DFT results

the reaction Al(CH3CH(CH2)CH3)* + H* → Al* + CH3CH(CH3)CH3* on Al/Co-terminated CoAl(110); r²SCAN+rVV10//rev-vdW-DF2 (remark: the same calculation in rev-vdW-DF2 missed its lab check; the slab's lower magnetic state isn't used); energy barrier measured from the isolated adsorbed reactants: 1.97 eV
fluorine interstitial defect in amorphous In-Ga-Zn oxide of metal composition In:Ga:Zn = 2:3:1, at a site where it rests at charge -1 as a fluoride ion, with F bonded to In at 2.21 Å, In at 2.23 Å, In at 2.44 Å, In at 2.46 Å, Fermi level at the conduction band minimum, against ½F2; HISS (remark: a learned potential made the glass; not checked against measurements; one site in one model); formation energy of the defect in the -1 charge state: -3.50 eV
non-crystalline Si2N2O with functional groups at areal densities of 1.7 nm⁻² (NH2), 3.4 nm⁻² (OH) and 3.4 nm⁻² (NH), etch step (*NH)(*O)SiF2 + HF(g) + H2O(g) → (*O)SiF3···*NH2 + H2O(g) (HF adding across the Si-N back bond, with H2O as the proton's relay; once the site has reacted with 1 HF), initial-state bond distances at the Si site: 1.58 and 1.60 Å to F, 1.62 Å to O, 1.68 Å to N, surface cell of 1.18 nm²; rev-vdW-DF2//r²SCAN+rVV10 (remark: r2SCAN+rVV10 missed its lab check on barriers; a lower path may exist; its edge-sharing tetrahedra may be unusually reactive; one patch of a glass that a learned potential made; one site of one small amorphous model; the surface is metastable, as it has a lower form); E(TS) − E(adsorbed reactants): 1.26 eV; transition-state energy minus the sum of the isolated reactant energies: 0.03 eV
Ti on Hf's site near the interface of amorphous HfO2 on amorphous SiO2, 0.4 Å into the amorphous HfO2 from interface 2, at a site bonded to 7 O; HSE06 (remark: one site in one model); net magnetic moment (spin only) in charge state 0: 0.00 μB; shortest bond length of the Ti atom, to O, charge state 0: 1.78 Å; IAO-based partial atomic charge on Ti at total charge 0: 1.59 e
amorphous-phase HfO2, θ(F) = 6.7 nm⁻², reaction Hf* + 4 F* + 2 HCl(g) → Hf vacancy + HfF2Cl2(g) + 2 HF(g) at a top Hf atom (originally bonded to 5 F and 1 O), 1.19 nm² surface cell; HSE06-D3(BJ)//r²SCAN+rVV10 (remark: r2SCAN+rVV10 missed its lab check on which materials etch; one patch of a glass that a learned potential made; the surface is metastable, as it has a lower form); overall reaction energy per removed atom: 4.23 eV
4H-SiC (P63mc), N on C's site next to interstitial O, 4H polytype, charge 0, spin 1/2, on the quasi-cubic site of C, about Cs symmetry, nucleus: Si with 4 C at 1.88 to 1.89 Å, 2.71 Å from the atom with the most spin, mean of 2 alike; r²SCAN on HSE06 geometries (remark: this charge is never the stable one; the isotropic part lacks core polarization); isotropic part of the ²⁹Si hyperfine tensor: -21.3 MHz; ²⁹Si anisotropic HFCC A_aniso (A∥ = A_iso + 2A_aniso): -0.68 MHz
thermal ALD of Ni2Si on Ni-terminated δ-Ni2Si(100) (axes b < a < c) from NiCp2, then SiH2I2, doses: 10 Pa for 2 s then 100 Pa for 10 s, with 5 s purges; a mean-field microkinetic model on rev-vdW-DF2 (worse than guessing on published processes) (remark: this model missed its lab check; the model has no sink for the precursor's carbon, so any that stays limits growth; some by-products' volatility is assumed; saturation is unsure, as dense layers rebuild the surface; no growth of Ni2Si, with solid SiC favoured; that may be false, as this functional puts deposition too far uphill); net areal density of Ni atoms added per cycle at 100 °C: 0.00 atoms/nm²; net areal density of Si atoms added per cycle at 100 °C: 0.00 atoms/nm²; net areal density of Ni atoms added per cycle at 200 °C: 0.13 atoms/nm²; net areal density of Si atoms added per cycle at 200 °C: 0.26 atoms/nm²
ZrO2 (polar orthorhombic Pca2₁) doped with Fe on 12.5% of the cation sublattice and charge-balanced by vacancies on 3.12% of O sites, zero external stress, random alloy modelled by one Zr28Fe4O62 SQS; LDA (remark: not checked against measurements); a lattice parameter: 5.200 Å; b-axis length: 4.999 Å; unit-cell parameter c: 5.028 Å
wurtzite AlN with B on 16.7% of the cation sites and Gd on 16.7% of the cation sites, stress-free, one quasi-random Al32B8Gd8N48 cell; PBEsol; low-frequency dielectric constant for E ⊥ c, clamped cell: 11.73; εzz (static, z ∥ c) at constant strain: 14.36
YCo2Si2 (I4/mmm); PBEsol + Boltzmann transport (remark: the same calculation in r2SCAN missed its lab check); a-axis electron mean free path at 295 K, ρλ/ρph: 9.22 nm; electron mean free path λ along c at 295 K, from the ρλ product and the phonon-limited resistivity: 11.1 nm; current-weighted electron mean free path along the a axis at 295 K: 10.6 nm; λe along c (current-weighted, T = 295 K): 11.9 nm
the gas-phase dissociation BHFCl → BHCl + F; B2GP-PLYP-D3(BJ)//ωB97X-D3(BJ) (remark: not checked against measurements); bond dissociation energy (BDE) at 0 K: 7.16 eV
the reaction Sc(Me-amd)Cp2* → ScCp2* + Me-amd* on Al/Sc-terminated Al3Sc(111), Me-amd: N,N'-dimethylacetamidinate; r²SCAN+rVV10//rev-vdW-DF2 (remark: the same calculation in rev-vdW-DF2 missed its lab check; only an estimate, as no saddle converged); barrier height from the adsorbed reactant to the transition state: 0.33 eV; transition-state energy relative to the gas-phase reactant: -0.96 eV